compound  symmetry  case  theory  remark  result
C DB backed by three Si atoms near the 4H-SiC(0001)/Al2O3 interface  -  0.9 Å into the 4H-SiC from interface 2, the C face, (000-1), of 4H-SiC against Al2O3, total charge +1, reaction: among the atoms of C-H + H in a bond of the channel, a step that breaks C-Si, C-H and Al-H and forms C-H and C-Al  r²SCAN  one path at one site in one model; the products have a lower arrangement; the same calculation in HSE06 missed its lab check  energy of the final state relative to the neutral dangling bond alone, H2 in the gas and a hole at the valence edge of 4H-SiC -1.01 eV
La3In4Ge  I4/mcm  r2SCAN structure  LAK + Boltzmann transport with a constant mean free path  not checked against measurements  three-axis average of the transverse orbital MR at a field-mean free path product of 100 T nm 6.2 %; three-axis average of the transverse orbital MR at a field-mean free path product of 1000 T nm 110 %; three-axis-averaged longitudinal orbital magnetoresistance at Bλ = 100 T·nm 3.6 %; three-axis-averaged longitudinal orbital magnetoresistance at Bλ = 1000 T·nm 40 %
amorphous Al2O3 with 7.2 OH per nm²  -  full inhibitor layer of butylsilane (bound by SiH3(nBu) + H* → SiC4H11* + H2), 1.11 nm² cell, 2.7 molecules per nm²  r2SCAN+rVV10  one patch of a glass that a learned potential made; sensitive to the site; the slab has a lower form  average Si-O distance in the surface bonds 1.62 angstrom; mean q_B of the largest adsorbed fragment of each molecule 0.83 e; shift in the slab cell's dipole moment on inhibitor coverage, relative to the uninhibited surface (positive end towards vacuum counted as positive) -0.11 e Å
titanium-doped Hf0.5Zr0.5O2 in the polar Pca2_1 phase, Ti on 6.25% of cation sites  -  (111) film at -1% biaxial strain, one quasi-random Hf15Zr15Ti2O64 cell  r2SCAN+rVV10  not checked against measurements  computed bandgap energy (counting any defect levels) 3.43 eV
HfRuP  P-62m  r2SCAN structure  LAK  -  ⟨v_F⟩ 3.06 ×10⁵ m/s
the gas-phase dissociative ionization e⁻ + MoO2F → MoOF + O⁺ + 2 e⁻  -  -  B2GP-PLYP-D3(BJ)//ωB97X-D3(BJ)  not checked against measurements  thermochemical threshold at 0 K 20.12 eV
polar orthorhombic (Pca21) Hf0.5Zr0.5O2 with uncompensated vacancies on 1.56% of the O sites  -  (001) film at -2% biaxial strain, one quasi-random Hf16Zr16O63 cell, uniform polarization reversal with the polar and spacer layers swapping roles  LDA  the same calculation in r2SCAN+rVV10 missed its lab check; real films switch at far lower fields  ideal coercive field from the steepest point of the switching energy profile, forward 14.3 MV/cm; E_c (intrinsic, max. path slope, backward) 12.5 MV/cm
amorphous multicomponent oxide with In, Ga and Zn cations in a mole ratio of 2:2:1  -  In atom (bonded to 5 O at 2.06 to 2.24 Å), defect-free, quenched sample 2  HSE06 on r2SCAN geometries  such values missed their lab check, which had only other elements; a learned potential made the glass  ¹¹⁵In NMR quadrupolar coupling parameter C_Q 253 MHz